Computed values

Task: estimate the HSE06-D3(BJ)//r²SCAN+rVV10 result for the etch step (*Si)3Si(OH) + HCl(g) → (*Si)3SiCl + H2O(g) (HCl replacing OH) on (111) face of silicon with all top-layer atoms singly terminated by OH (lateral cell size: 1.15 nm²) (remark: r2SCAN+rVV10 missed its lab check on barriers; a higher saddle may lie on the way; a lower path may exist; the saddle covers only a later part of the step; the saddle covers only part of the step).
Answer: reverse barrier from the adsorbed products 0.52 eV

Q: What does HSE06-D3(BJ)//r²SCAN+rVV10 with a ωB97M-V cluster correction give for the etch step (*Ge)(*Si)SiCl2 + HCl(g) → (*Si)SiCl3 + *GeH (HCl breaking the Si-Ge back bond; once the site has reacted with 1 HCl) on Si0.5Ge0.5(100)-(2×1), with one Cl on each dimer atom (in-plane supercell area: 1.22 nm2) (remark: r2SCAN+rVV10 missed its lab check on barriers; includes the strain of a crowded layer; one random arrangement of the alloy; other bonds change too)?
A: The backward reaction barrier is 1.09 eV.

Q: What does HSE06-D3(BJ)//r²SCAN+rVV10 give for the reaction O-SiH(NMe2)2* → O-SiH(NMeCH2)* + HNMe2 (hydrogen transfer between ligands; following O-H* + SiH(NMe2)3 → O-SiH(NMe2)2* + HNMe2; the grafted Si is bonded to one O of the surface) on amorphous SiO2 with 4.1 OH/nm² (1.45 nm² simulation cell) (remark: not checked against measurements; one patch of a glass that a learned potential made; other bonds change too)?
A: The reverse barrier from the adsorbed products is 1.07 eV and the ΔE‡_overall, largest rise from any state to a subsequent one, desorption step included is 2.91 eV.

Task: estimate the ωB97M-V//r²SCAN+rVV10 with a CCSD(T) cluster correction result for the etch step (*N)2Si(OH)2 + H2O(g) → (*N)Si(OH)3 + *NH (H2O breaking the Si-N back bond; once the site has reacted with 1 H2O; the site also has a dative bond to *NH2) on β-Si3N4(0001) surface with 6.0 NH2 and 6.0 NH groups per nm² (in-plane supercell area: 1.50 nm2) (remark: r2SCAN+rVV10 missed its lab check on barriers; a higher saddle may lie on the way; a lower path may exist; other bonds change too).
Answer: backward reaction barrier 2.16 eV